crystal  symmetry  case  theory  total magnetic moment per cell [μ_B]  maximum site-projected spin moment [μ_B]
monoclinic calcium manganese tantalum oxide (Ca2MnTaO6)  P21/m, No. 11  neutral v_Ta, 40-atom cell  DFT-r2SCAN  11  2.589
monoclinic potassium thallium sulfide (KTlS3)  Cc, No. 9  P_S (next to 2 S), 1 in 24  r²SCAN+rVV10  1  0.230